Simulation summary

We ran DFT-HSE06 on a substitutional Re impurity at the Ge site in cristobalite-like germanium diselenide (No. 122) (remark: this charge state isn't settled) and found that its minimum Re–Se interatomic distance in charge state -3 is 2.27 Å and its magnitude of the Re displacement from its lattice site for defect charge -3 is 0.55 Å.